| Compound | Space group | Theory | Result | experiment |
|---|---|---|---|---|
| tetragonal Ca2BrF2 | #129 | optB86b-vdW | density ρ 3.22 g cm⁻³; signed distance to the hull of all other phases (positive above) 23 meV atom⁻¹; DOS(EF) 0.12 per eV per atom | - |
| cubic TaNb | #221 | r2SCAN meta-GGA | density ρ 12.60 g cm⁻³; signed distance to the hull of all other phases (positive above) 11 meV atom⁻¹; cohesive energy of the solid 7.19 eV per atom; DOS(EF) 1.33 per eV per atom | - |
| rhombohedral SrCaAg2I6 | #148 | r2SCAN+rVV10 | density ρ 4.63 g cm⁻³; signed distance to the hull of all other phases (positive above) 61 meV atom⁻¹; cohesive energy of the solid 3.11 eV per atom | - |
| La2RhN3 | Immm | DFT (PBE) | density ρ 7.52 g cm⁻³; signed distance to the hull of all other phases (positive above) -52 meV atom⁻¹; cohesive energy of the solid 5.92 eV per atom; DOS(EF) 0.41 per eV per atom | - |
| monoclinic Hg3V2O8 | #14 | r2SCAN meta-GGA | density ρ 6.14 g cm⁻³; signed distance to the hull of all other phases (positive above) -2 meV atom⁻¹; cohesive energy of the solid 4.13 eV per atom | - |
| Hg(IO3)2 | P3 | r2SCAN+rVV10 | density ρ 6.97 g cm⁻³; signed distance to the hull of all other phases (positive above) 18 meV atom⁻¹; cohesive energy of the solid 2.69 eV per atom | - |
| hexagonal NaHg2O2Br | #180 | r2SCAN meta-GGA | density ρ 7.23 g cm⁻³; signed distance to the hull of all other phases (positive above) -38 meV atom⁻¹; cohesive energy of the solid 2.41 eV per atom | - |
| monoclinic Bi3CdO5I | #4 | r2SCAN+D4 | density ρ 7.93 g cm⁻³ | - |
| hieratite (potassium hexafluorosilicate) | - | r2SCAN+rVV10 | density ρ 2.92 g cm⁻³; signed distance to the hull of all other phases (positive above) 5 meV atom⁻¹; cohesive energy of the solid 4.79 eV per atom | density = 2.67 g/cm³ (hieratite) |
| rhombohedral Li2ZnH | #166 | r2SCAN meta-GGA | density ρ 2.94 g cm⁻³; cohesive energy of the solid 1.98 eV per atom; DOS(EF) 0.192 per eV per atom | - |
| Li2CuH | R-3m | r2SCAN meta-GGA | density ρ 3.25 g cm⁻³; signed distance to the hull of all other phases (positive above) 78 meV atom⁻¹; cohesive energy of the solid 2.52 eV per atom; DOS(EF) 0.17 per eV per atom | - |
| hexagonal SrCuSi | #194 | DFT (PBE) | density ρ 4.33 g cm⁻³; signed distance to the hull of all other phases (positive above) -15 meV atom⁻¹; cohesive energy of the solid 3.58 eV per atom; DOS(EF) 0.72 per eV per atom | - |
| BaRhIrP2 | I-4m2 | r2SCAN meta-GGA | density ρ 8.26 g cm⁻³; signed distance to the hull of all other phases (positive above) 5 meV atom⁻¹; cohesive energy of the solid 5.32 eV per atom; DOS(EF) 0.49 per eV per atom | - |
| tetragonal SrZrN2 | #129 | r2SCAN meta-GGA | density ρ 5.05 g cm⁻³; signed distance to the hull of all other phases (positive above) -88 meV atom⁻¹; cohesive energy of the solid 5.83 eV per atom | - |
| rhombohedral YAgAl2 | #166 | r2SCAN meta-GGA | density ρ 5.34 g cm⁻³; signed distance to the hull of all other phases (positive above) 14 meV atom⁻¹; cohesive energy of the solid 4.00 eV per atom; DOS(EF) 0.51 per eV per atom | - |
| SrCuN | P42/mmc | r2SCAN+rVV10 | density ρ 5.34 g cm⁻³; signed distance to the hull of all other phases (positive above) 25 meV atom⁻¹; cohesive energy of the solid 4.18 eV per atom; DOS(EF) 0.02 per eV per atom | - |